We ran r2SCAN+rVV10 on SrSb2F12 (space group P-1) and found that its principal EFG component V$_{zz}$ at the Sr site is -2.74 ×10²¹ V/m², its (V$_{xx}$ − V$_{yy}$)/V$_{zz}$ at the Sr site is 0.50, its Sr NQCC (absolute value) is 20.2 MHz, its Sr NQR frequency ν$_{NQR}$ (highest line) is 3.30 MHz, its principal EFG component V$_{zz}$ at the Sb site is 3.56 ×10²¹ V/m² and its (V$_{xx}$ − V$_{yy}$)/V$_{zz}$ at the Sb site is 0.61.